| Compound | Method | Remark | Result |
|---|---|---|---|
| CCHCHCCHC(ads) → CHCCHCHC(ads) + C(ads) on Ru(10-11) | RPBE//rev-vdW-DF2 | the barrier may be too low, as DFT didn't follow the whole path | energy barrier for the surface reaction from the adsorbed initial state 1.30 eV |
| bond scission of adsorbed SiH2F2 that gives SiHF2* and H* on tungsten (110) | optB88-vdW//rev-vdW-DF2 | the same calculation in rev-vdW-DF2 missed its lab check; it probably has a faster way to split | energy barrier for the surface reaction from the adsorbed initial state 0.09 eV; transition-state energy referenced to the vapor-phase reactant -2.04 eV |
| dissociation of adsorbed CHNH into adsorbed CNH and adsorbed H on the Ru/Si-terminated (110) surface of CsCl-type RuSi | rev-vdW-DF2 | this method missed its lab check | energy barrier for the surface reaction from the adsorbed initial state 0.84 eV |
| surface decomposition of HCO* to CH* + O* on the Al termination of RuAl(100) | r²SCAN+rVV10//rev-vdW-DF2 | the same calculation in rev-vdW-DF2 missed its lab check | energy barrier for the surface reaction from the adsorbed initial state 0.49 eV |